Relaxed structures from a DFT study of interstitial O near the interface of Al2O3 on Si(001)

They can include metastable forms and reference structures, such as a clean host or a free molecule. Learned potentials proposed many of the starting structures, and made any amorphous part.

A periodic cell (Al54H4O94Si104), relaxed in r2SCAN:
256
Lattice="10.8885 0 0 0 10.8885 0 0.0498 0.3116 31.9149" pbc="T T T"
O 1.355 4.152 0.113
O 9.515 1.615 0.213
O 4.036 6.922 0.197
Si 10.648 0.472 0.592
Si 8.229 2.566 0.618
Si 0.18 5.25 0.571
Si 5.145 5.796 0.608
Si 3.027 8.142 0.607
Si 5.966 10.39 0.553
Si 7.7 8.701 0.653
Si 2.485 3.111 0.766
Si 1.342 6.937 1.796
Si 9.496 9.674 1.83
Si 6.749 1.323 1.899
Si 9.464 4.158 1.903
Si 6.773 6.94 1.904
Si 4.196 9.637 1.947
Si 1.332 1.504 2.007
Si 4.061 4.259 2.017
Si 2.769 0.118 3.243
Si 5.429 2.785 3.231
Si 8.159 5.574 3.23
Si 10.873 8.287 3.165
Si 8.176 0.1 3.312
Si 10.825 2.852 3.34
Si 2.67 5.633 3.306
Si 5.453 8.257 3.36
Si 4.076 1.481 4.644
Si 1.329 4.232 4.649
Si 6.8 4.181 4.58
Si 9.525 6.942 4.59
Si 1.363 9.631 4.563
Si 9.505 1.472 4.683
Si 4.054 6.93 4.682
Si 6.827 9.627 4.682
Si 0.019 0.102 5.965
Si 5.448 0.123 6.006
Si 2.704 2.851 5.983
Si 8.143 2.853 6
Si 5.441 5.538 5.967
Si 10.871 5.595 5.995
Si 2.699 8.306 5.996
Si 8.188 8.27 6.011
Si 1.355 1.473 7.346
Si 4.08 4.2 7.336
Si 6.803 6.901 7.345
Si 9.553 9.649 7.346
Si 6.801 1.491 7.374
Si 9.517 4.216 7.35
Si 1.355 6.942 7.364
Si 4.071 9.65 7.356
Si 2.714 0.118 8.715
Si 8.193 0.123 8.707
Si 10.875 2.837 8.704
Si 5.432 2.862 8.71
Si 2.736 5.567 8.7
Si 8.168 5.566 8.72
Si 5.443 8.279 8.702
Si 10.896 8.308 8.72
Si 4.08 1.487 10.047
Si 1.362 4.205 10.045
Si 9.53 1.482 10.105
Si 6.81 4.205 10.077
Si 4.098 6.914 10.083
Si 9.527 6.959 10.061
Si 6.827 9.642 10.053
Si 1.355 9.654 10.102
Si 5.484 0.157 11.377
Si 2.708 2.826 11.398
Si 10.896 5.595 11.382
Si 2.725 8.273 11.432
Si 10.884 0.118 11.489
Si 8.139 2.836 11.454
Si 5.503 5.588 11.455
Si 8.176 8.299 11.451
Si 4.129 4.152 12.703
Si 9.504 4.271 12.721
Si 4.147 9.667 12.687
Si 1.372 1.497 12.823
Si 1.347 6.913 12.796
Si 6.797 1.458 12.852
Si 6.871 6.945 12.868
Si 9.489 9.657 12.866
Si 2.796 5.502 14.016
Si 10.814 2.925 14.066
Si 5.499 8.406 14.115
Si 2.822 10.969 14.08
Si 5.416 2.839 14.178
Si 8.243 5.554 14.244
Si 10.845 8.256 14.186
Si 8.123 11.014 14.292
Si 4.119 6.958 15.271
Si 1.418 4.174 15.37
Si 1.4 9.656 15.393
Si 9.474 1.643 15.532
Si 6.792 4.178 15.544
Si 4.077 1.447 15.577
Si 9.571 6.919 15.709
Si 6.744 9.655 15.737
Si 0.431 0.593 16.439
Si 2.136 2.267 16.576
Si 2.646 8.123 16.633
Si 5.657 5.888 16.654
Si 0.501 5.785 16.768
Si 7.933 2.723 17.043
Si 5.581 0.41 17.108
Si 7.95 8.075 17.058
O 1.554 6.997 17.198
O 6.83 6.868 17.331
O 6.955 1.37 17.522
H 4.844 5.354 17.764
O 3.587 8.717 17.794
H 0.121 0.332 17.875
O 2.177 2.346 18.244
O 0.425 5.01 18.212
O 8.499 8.736 18.428
O 8.266 3.354 18.47
O 5.196 0.354 18.749
Al 1.635 0.843 19.296
Al 1.078 3.612 19.259
O 1.525 10.019 19.273
Al 7.032 0.89 19.41
Al 3.75 8.28 19.454
O 8.795 0.619 19.616
O 2.527 4.667 19.571
O 5.459 7.651 19.565
Al 1.184 6.049 19.724
O 0.378 2.034 19.757
O 5.476 4.706 19.812
O 7.957 5.639 19.848
Al 8.663 9.651 19.95
Al 6.293 6.19 19.961
O 2.274 7.469 20.004
Al 7.624 3.795 20.136
O 10.712 7.216 20.084
O 6.591 2.294 20.323
Al 0.877 8.782 20.349
O 6.917 10.18 20.343
Al 4.474 11.073 20.439
O 2.929 1.03 20.506
Al 3.944 4.428 20.537
O 0.311 4.68 20.572
Al 9.836 1.597 20.667
Al 9.135 6.671 20.692
O 4.304 9.38 20.738
O 10.202 9.661 20.817
Al 6.058 8.698 20.991
O 8.114 8.143 21.104
O 9.076 3.149 21.153
O 4.17 3.04 21.591
O 6.141 6.671 21.731
O 5.235 0.734 21.959
O 6.951 4.076 22.048
O 3.452 5.498 21.973
O 10.564 0.944 22.14
Al 2.884 1.885 22.055
Al 5.873 2.503 22.057
Al 10.435 4.489 22.12
O 1.409 9.203 22.091
O 9.091 5.73 22.231
O 1.597 3.115 22.372
Al 10.695 10.028 22.545
Al 4.691 6.488 22.694
O 6.27 9.151 22.764
O 7.389 1.683 22.913
Al 8.228 8.469 22.915
Al 8.347 3.135 22.964
Al 2.22 4.659 22.954
O 0.764 5.615 22.999
Al 6.712 10.939 22.954
Al 7.256 5.599 23.084
O 10.017 8.29 23.172
O 2.17 0.891 23.302
O 4.031 7.968 23.257
O 8.403 10.227 23.348
Al 0.508 1.934 23.444
O 10.099 3.243 23.417
Al 2.458 8.744 23.377
O 5.277 2.745 23.933
O 5.527 5.605 23.93
Al 10.923 6.965 23.912
O 7.66 7.168 23.981
O 7.932 4.348 24.321
Al 4.984 9.189 24.293
O 10.907 10.66 24.319
O 3.027 4.173 24.443
O 1.512 7.78 24.52
O 5.74 10.831 24.521
Al 4.808 4.247 24.666
O 3.18 9.733 24.707
Al 9.262 10.425 24.913
Al 5.044 1.43 25.048
Al 2.012 0.383 25.062
O 1.027 2.104 25.234
O 10.264 6.034 25.258
O 3.41 1.513 25.622
Al 8.854 5.032 25.617
Al 7.412 7.695 25.669
O 5.712 8.338 25.711
Al 2.382 3.084 25.801
O 8.624 8.999 25.776
Al 1.977 8.44 26.147
O 8.59 0.575 26.206
O 4.665 4.495 26.433
O 5.922 2.078 26.471
O 7.798 6.155 26.516
O 1.493 10.183 26.525
O 1.927 4.871 26.632
O 9.893 4.168 26.807
Al 0.297 5.664 26.804
O 3.479 7.518 26.83
Al 3.502 5.761 27.028
O 0.71 7.424 26.956
Al 7.363 1.373 27.128
Al 8.274 9.774 27.409
Al 5.227 8.166 27.504
O 2.993 2.962 27.629
Al 4.894 3.005 27.612
O 7.198 8.361 27.739
Al 9.759 2.861 27.971
O 9.929 9.738 28.051
Al 0.664 10.642 28.096
O 6.98 10.88 28.148
O 8.026 2.587 28.18
O 10.827 1.465 28.308
Al 7.671 6.671 28.257
Al 10.722 8.146 28.302
O 5.695 6.631 28.362
Al 1.973 4.325 28.641
O 0.523 5.315 28.617
O 4.482 9.43 28.645
O 9.462 7.031 28.702
O 4.674 1.49 28.782
O 3.395 5.371 28.806
O 5.722 3.884 28.903
O 1.227 8.962 28.937
Al 2.957 1.771 28.968
O 2.237 11.137 28.952
Al 5.525 10.851 29.182
O 8.066 5.221 29.263
Al 7.378 3.64 29.525
Al 5.054 5.434 29.466
Al 2.787 9.524 29.478
O 10.009 3.477 29.65
Al 9.883 5.407 29.607
O 1.811 2.909 29.743
Al 0.223 2.12 30.034
H 8.829 7.9 30.946
O 5.69 10.895 30.884
O 0.424 0.68 30.995
O 8.121 8.556 31.001
O 5.583 5.49 31.082
O 2.811 9.237 31.146
O 7.509 3.176 31.154
O 10.341 6.059 31.157
H 3.321 2.761 31.595

A periodic cell (Al54H4O94Si104, charge -2), relaxed in r2SCAN:
256
Lattice="10.8885 0 0 0 10.8885 0 0.0498 0.3116 31.9149" pbc="T T T"
O 1.375 4.197 0.044
O 3.945 6.947 0.12
O 9.516 1.403 0.202
H 3.574 1.75 0.206
Si 2.481 2.857 0.284
Si 5.93 10.298 0.449
Si 0.172 5.221 0.484
Si 5.02 5.773 0.512
Si 8.197 2.461 0.62
Si 2.982 8.15 0.678
Si 7.671 8.657 0.682
Si 10.613 0.204 0.842
Si 6.641 1.248 1.834
Si 3.887 4.127 1.775
Si 9.458 4.109 1.833
Si 1.271 6.903 1.78
Si 6.689 6.875 1.842
Si 1.329 1.52 1.89
Si 4.221 9.597 1.973
Si 9.336 9.581 2.041
Si 5.324 2.781 3.106
Si 2.731 0.104 3.172
Si 2.616 5.534 3.195
Si 8.101 5.509 3.154
Si 10.826 8.207 3.217
Si 10.79 2.781 3.277
Si 8.047 0.095 3.375
Si 5.444 8.197 3.364
Si 6.73 4.129 4.502
Si 1.334 9.612 4.528
Si 4.035 1.453 4.583
Si 1.279 4.185 4.594
Si 3.995 6.847 4.606
Si 9.463 6.854 4.58
Si 9.462 1.446 4.665
Si 6.748 9.582 4.724
Si 10.869 0.065 5.94
Si 2.664 2.814 5.938
Si 5.397 5.494 5.917
Si 2.665 8.253 5.939
Si 5.371 0.098 6
Si 8.088 2.83 5.958
Si 10.829 5.528 5.974
Si 8.157 8.225 6.002
Si 1.321 1.439 7.318
Si 6.763 1.457 7.344
Si 4.045 4.161 7.301
Si 9.467 4.172 7.331
Si 1.319 6.903 7.325
Si 6.756 6.858 7.317
Si 4.014 9.602 7.335
Si 9.53 9.607 7.33
Si 8.164 0.092 8.681
Si 5.405 2.833 8.686
Si 10.84 2.801 8.681
Si 2.708 5.537 8.668
Si 8.133 5.537 8.701
Si 5.409 8.248 8.679
Si 10.878 8.271 8.702
Si 2.671 10.967 8.697
Si 4.055 1.452 10.019
Si 1.332 4.178 10.017
Si 9.502 6.927 10.042
Si 6.801 9.612 10.031
Si 9.505 1.446 10.09
Si 6.782 4.177 10.065
Si 4.07 6.883 10.064
Si 1.329 9.618 10.097
Si 5.464 0.132 11.36
Si 2.688 2.799 11.367
Si 8.126 2.813 11.443
Si 5.482 5.569 11.444
Si 10.879 5.571 11.369
Si 2.71 8.244 11.428
Si 8.162 8.278 11.433
Si 10.864 10.978 11.483
Si 4.098 4.133 12.682
Si 9.502 4.245 12.717
Si 4.138 9.641 12.681
Si 6.782 1.437 12.836
Si 1.369 1.471 12.806
Si 1.33 6.887 12.797
Si 6.861 6.93 12.857
Si 9.477 9.629 12.863
Si 2.779 5.475 14.023
Si 5.395 2.828 14.149
Si 10.833 2.905 14.059
Si 5.502 8.397 14.116
Si 2.816 10.947 14.077
Si 8.243 5.546 14.232
Si 10.847 8.242 14.198
Si 8.119 10.999 14.28
Si 4.119 6.939 15.256
Si 1.421 4.141 15.404
Si 1.404 9.647 15.415
Si 9.5 1.613 15.504
Si 6.773 4.174 15.503
Si 4.075 1.435 15.561
Si 9.574 6.903 15.719
Si 6.75 9.657 15.745
Si 0.418 0.561 16.504
Si 2.152 2.229 16.626
Si 2.675 8.108 16.647
Si 5.656 5.88 16.651
Si 0.505 5.768 16.801
Si 7.96 2.738 16.967
Si 5.599 0.437 17.109
Si 7.961 8.077 17.074
O 1.569 6.985 17.202
O 6.822 6.885 17.276
O 7.006 1.378 17.48
H 4.815 5.336 17.726
O 3.652 8.697 17.778
H 0.051 0.236 17.9
O 0.427 5.01 18.247
O 2.326 2.352 18.27
O 8.333 3.467 18.327
O 8.539 8.738 18.429
O 5.207 0.411 18.73
Al 1.23 3.671 19.268
O 1.687 10.151 19.342
Al 7.128 0.899 19.366
O 2.67 4.765 19.399
Al 1.828 0.961 19.497
Al 3.857 8.348 19.472
O 8.892 0.638 19.577
O 5.554 7.722 19.609
O 0.487 2.11 19.733
O 5.62 4.803 19.697
Al 1.311 6.12 19.706
O 8.045 5.77 19.807
O 2.345 7.569 19.947
Al 7.742 3.9 20.014
Al 8.721 9.69 19.961
Al 6.371 6.271 20.106
O 10.805 7.259 20.06
O 6.718 2.362 20.171
O 6.962 10.231 20.289
Al 4.07 4.564 20.438
Al 0.996 8.853 20.357
Al 4.53 0.281 20.471
Al 9.953 1.625 20.629
O 0.591 4.717 20.646
O 3.079 1.23 20.683
Al 9.198 6.812 20.671
O 4.373 9.474 20.75
O 10.297 9.708 20.789
O 9.122 3.139 21
O 8.159 8.246 21.127
Al 6.099 8.767 21.066
O 4.445 3.23 21.497
O 3.55 5.694 21.741
Al 6.081 2.627 21.834
O 6.157 6.74 21.841
O 5.33 0.891 21.948
O 7.115 4.173 21.927
O 10.76 0.999 22.095
Al 10.588 4.747 22.131
O 1.511 9.213 22.104
O 9.18 5.832 22.157
Al 3.391 2.064 22.398
Al 10.819 10.068 22.541
O 2.035 3.306 22.594
Al 8.521 3.231 22.839
O 6.351 9.296 22.803
Al 2.357 5.005 22.908
Al 4.683 6.394 22.945
O 7.366 1.887 22.969
O 0.831 5.857 22.981
Al 8.261 8.612 22.966
Al 7.384 5.661 23.084
Al 6.725 11.105 23.069
O 10.309 3.351 23.169
O 10.05 8.39 23.153
O 2.389 0.922 23.336
Al 0.789 2.115 23.266
O 4.118 8.024 23.292
O 8.462 10.416 23.314
Al 2.527 8.777 23.45
O 5.807 5.428 23.941
O 4.627 2.698 23.985
Al 0.064 7.116 24.01
O 7.765 7.241 23.971
O 8.204 4.39 24.217
O 3.391 5.394 24.241
Al 5.025 9.237 24.346
O 0.144 10.586 24.309
O 5.641 10.95 24.54
O 1.509 7.924 24.603
Al 4.714 4.322 24.706
O 3.215 9.756 24.817
Al 9.357 10.547 24.877
O 0.973 2.098 25.014
Al 1.889 0.382 25.062
Al 4.734 1.416 25.201
O 10.324 6.16 25.343
Al 8.959 5.064 25.625
Al 7.511 7.735 25.691
O 5.802 8.323 25.666
O 8.625 9.141 25.662
O 3.175 1.503 26
O 8.701 0.736 26.131
Al 2.064 8.518 26.234
Al 1.817 2.779 26.408
O 1.806 4.696 26.431
O 7.78 6.102 26.426
O 5.816 2.03 26.496
O 4.497 4.331 26.465
O 1.446 10.243 26.623
O 3.528 7.392 26.708
O 9.929 4.254 26.885
Al 3.291 5.627 26.879
Al 0.339 5.662 26.934
Al 7.385 1.438 27.045
O 0.935 7.416 27.133
O 0.57 1.996 27.45
Al 5.157 8.052 27.373
Al 8.36 9.806 27.374
Al 4.708 2.88 27.68
O 7.464 8.309 27.661
Al 9.925 2.771 27.934
O 10.055 9.689 27.901
Al 0.385 11.114 27.947
O 8.048 2.748 27.993
O 2.833 2.986 28.055
O 7.091 10.939 28.094
Al 7.742 6.615 28.159
O 5.826 6.617 28.285
O 4.743 9.403 28.318
O 9.599 6.808 28.437
Al 10.777 8.121 28.377
O 0.693 5.191 28.746
O 4.541 1.343 28.81
O 3.411 5.43 28.758
O 9.842 1.077 28.94
O 5.661 3.807 28.906
Al 5.527 10.732 29.032
O 1.744 0.287 29.233
Al 2.117 4.302 29.181
Al 2.866 1.621 29.265
Al 7.36 3.666 29.344
O 8.022 5.261 29.341
Al 5.083 5.456 29.333
O 10.009 3.504 29.634
Al 9.924 5.365 29.553
O 0.765 8.486 29.764
Al 9.515 1.982 30.336
O 2.42 2.985 30.431
Al 1.376 9.892 30.441
O 5.774 10.79 30.78
O 7.847 2.783 30.871
O 5.528 5.482 31.006
O 10.234 5.993 31.149
H 8.22 8.609 31.238
O 2.71 9.527 31.448
O 0.199 10.807 31.351

A periodic cell (Al54H4O94Si104, charge -2), relaxed in r2SCAN:
256
Lattice="10.8885 0 0 0 10.8885 0 0.0498 0.3116 31.9149" pbc="T T T"
O 1.415 4.206 0.055
O 4.063 7.069 0.143
Si 7.808 9.189 0.318
Si 5.748 10.348 0.534
Si 0.132 5.187 0.603
Si 5.21 5.958 0.57
Si 10.774 0.463 0.703
Si 2.576 3.213 0.732
Si 2.996 8.153 0.766
Si 6.965 7.117 1.723
Si 6.776 1.274 1.814
Si 1.33 6.875 1.818
Si 9.546 9.677 1.845
Si 9.419 4.034 1.86
Si 1.446 1.603 2.005
Si 4.145 4.378 1.977
Si 4.19 9.596 2.08
Si 5.557 2.875 3.122
Si 8.246 5.63 3.105
Si 0.036 8.292 3.183
Si 8.217 0.129 3.281
Si 2.815 0.172 3.274
Si 10.879 2.934 3.315
Si 2.721 5.65 3.324
Si 5.603 8.237 3.325
Si 6.902 4.264 4.509
Si 9.573 1.509 4.635
Si 4.198 1.555 4.581
Si 9.546 6.955 4.569
Si 1.401 9.673 4.566
Si 1.408 4.234 4.662
Si 4.14 6.969 4.652
Si 6.903 9.647 4.672
Si 8.203 2.896 5.945
Si 5.511 5.56 5.934
Si 0.052 0.136 5.957
Si 5.52 0.164 5.968
Si 2.81 2.88 5.97
Si 0.037 5.621 5.965
Si 2.769 8.339 5.966
Si 8.263 8.307 6.009
Si 1.426 1.501 7.312
Si 6.871 1.532 7.34
Si 4.161 4.234 7.328
Si 9.572 4.244 7.32
Si 6.86 6.933 7.319
Si 1.414 6.972 7.332
Si 4.131 9.693 7.325
Si 9.608 9.684 7.352
Si 2.768 0.145 8.695
Si 8.243 0.162 8.695
Si 0.048 2.866 8.671
Si 5.502 2.887 8.697
Si 2.793 5.597 8.674
Si 8.222 5.593 8.696
Si 0.069 8.332 8.704
Si 5.498 8.312 8.674
Si 4.133 1.515 10.027
Si 1.415 4.235 10.021
Si 9.579 6.984 10.041
Si 6.876 9.674 10.034
Si 9.586 1.517 10.083
Si 6.869 4.234 10.064
Si 4.149 6.947 10.059
Si 1.41 9.68 10.086
Si 5.53 0.181 11.362
Si 2.755 2.852 11.379
Si 8.194 2.865 11.441
Si 0.054 5.616 11.364
Si 5.548 5.614 11.434
Si 2.774 8.298 11.418
Si 8.221 8.322 11.431
Si 0.041 0.144 11.469
Si 4.172 4.18 12.69
Si 9.552 4.297 12.714
Si 4.192 9.692 12.675
Si 1.413 1.524 12.806
Si 6.841 1.487 12.834
Si 1.39 6.936 12.778
Si 9.529 9.684 12.847
Si 6.913 6.968 12.852
Si 2.831 5.521 14.006
Si 10.851 2.943 14.061
Si 5.536 8.423 14.103
Si 2.861 10.994 14.062
Si 5.457 2.863 14.166
Si 8.28 5.574 14.231
Si 10.884 8.278 14.165
Si 8.157 0.149 14.278
Si 4.155 6.974 15.263
Si 1.451 4.195 15.366
Si 1.441 9.676 15.371
Si 9.502 1.66 15.529
Si 6.833 4.195 15.542
Si 4.103 1.476 15.564
Si 9.601 6.947 15.687
Si 6.769 9.684 15.724
Si 0.469 0.611 16.417
Si 2.164 2.291 16.577
Si 5.691 5.904 16.646
Si 2.674 8.139 16.618
Si 0.52 5.809 16.752
Si 7.974 8.1 17.033
Si 5.586 0.43 17.101
Si 7.954 2.726 17.052
O 1.577 7.016 17.174
O 6.852 6.903 17.303
O 6.958 1.383 17.526
H 0.16 0.327 17.849
H 4.895 5.364 17.766
O 3.591 8.724 17.802
O 2.188 2.361 18.246
O 0.424 5.039 18.2
O 8.519 8.746 18.407
O 8.288 3.346 18.485
O 5.178 0.377 18.744
Al 1.046 3.63 19.248
Al 1.601 0.853 19.28
O 1.498 10.027 19.285
Al 7.009 0.882 19.417
Al 3.73 8.266 19.458
O 8.771 0.606 19.612
O 2.487 4.673 19.599
O 5.432 7.619 19.596
O 0.33 2.052 19.684
Al 1.151 6.053 19.743
O 5.409 4.701 19.826
O 7.917 5.613 19.865
Al 8.64 9.629 19.942
Al 6.254 6.157 20.032
O 2.246 7.473 20.005
O 10.686 7.214 20.093
Al 7.632 3.775 20.154
O 6.575 2.297 20.319
O 6.9 10.152 20.315
Al 4.421 0.203 20.429
Al 0.856 8.783 20.362
O 2.875 1.045 20.516
Al 9.822 1.597 20.635
Al 3.896 4.428 20.575
O 0.249 4.691 20.562
Al 9.123 6.625 20.713
O 4.277 9.393 20.711
O 10.169 9.631 20.807
Al 6.022 8.701 20.983
O 8.082 8.103 21.098
O 9.067 3.129 21.168
O 4.124 3.028 21.619
O 6.1 6.627 21.781
O 5.233 0.723 21.923
O 10.604 0.929 22.05
O 3.407 5.5 21.998
Al 2.781 1.925 22.055
Al 5.843 2.495 22.072
O 6.925 4.056 22.056
Al 10.447 4.428 22.149
O 1.376 9.212 22.117
O 9.083 5.68 22.237
O 1.499 3.145 22.337
Al 10.632 10.03 22.523
O 6.219 9.134 22.746
Al 4.652 6.465 22.756
O 7.37 1.666 22.904
Al 8.2 8.434 22.908
Al 6.673 10.928 22.921
Al 8.324 3.118 22.98
Al 2.17 4.652 22.971
O 0.72 5.616 23.052
Al 7.221 5.567 23.113
O 9.994 8.297 23.178
O 8.361 10.212 23.246
O 2.152 0.923 23.337
O 3.977 7.957 23.269
Al 2.428 8.775 23.419
Al 0.41 1.797 23.53
O 10.067 3.167 23.45
O 5.282 2.716 23.952
O 5.482 5.55 23.976
Al 10.903 6.993 23.962
O 7.644 7.136 23.971
O 10.75 10.811 24.248
O 7.95 4.34 24.316
Al 4.977 9.179 24.286
O 2.986 4.091 24.395
O 5.741 10.826 24.505
O 1.464 7.853 24.585
Al 4.738 4.189 24.701
O 3.216 9.799 24.679
Al 9.136 10.461 24.847
Al 2.137 0.448 25.101
Al 5.055 1.414 25.089
O 1.024 2.064 25.299
O 10.229 6.165 25.352
Al 8.87 5.048 25.612
O 5.697 8.27 25.642
O 3.43 1.584 25.704
Al 7.392 7.662 25.677
O 8.543 9.028 25.692
Al 2.291 3.184 25.867
O 8.524 0.585 26.16
Al 1.971 8.416 26.235
O 1.442 10.201 26.442
O 5.854 2.025 26.54
O 4.467 4.351 26.464
O 1.851 4.957 26.473
O 7.712 6.071 26.468
O 9.935 4.215 26.777
O 3.454 7.441 26.772
Al 0.283 5.722 26.911
Al 7.337 1.374 27.145
Al 3.373 5.702 27.078
O 0.76 7.503 27.177
Al 5.179 8.115 27.427
Al 8.204 9.764 27.37
O 2.697 2.932 27.737
Al 4.699 2.874 27.657
O 7.245 8.277 27.66
Al 0.431 10.81 27.799
O 9.915 9.706 27.925
O 7.992 2.728 27.978
Al 9.724 2.953 27.955
Al 7.602 6.573 28.206
O 7.028 10.914 28.216
O 10.638 1.486 28.329
O 5.647 6.555 28.284
O 4.682 9.462 28.334
Al 10.602 8.117 28.482
O 9.413 6.861 28.555
O 4.417 1.385 28.735
O 0.528 5.227 28.676
O 5.591 3.807 28.888
O 3.315 5.289 28.86
O 1.847 10.932 28.934
Al 2.693 1.561 28.954
Al 1.905 4.212 28.982
Al 5.412 10.778 29.149
O 7.943 5.191 29.324
Al 7.278 3.584 29.399
Al 5.008 5.405 29.452
O 9.912 3.495 29.633
Al 9.807 5.377 29.655
O 0.59 8.636 29.806
O 1.649 2.69 29.914
Al 10.855 2.069 30.218
Al 1.448 9.941 30.402
O 7.449 2.609 30.759
O 5.389 10.899 30.881
H 8.076 8.622 31.041
O 0.509 0.445 31.056
O 5.553 5.542 31.055
O 10.313 5.989 31.178
O 8.301 11.028 31.363
H 3.425 2.899 31.549
O 2.609 9.511 31.535
Si 8.156 1.699 31.851
O 9.872 2.024 31.853
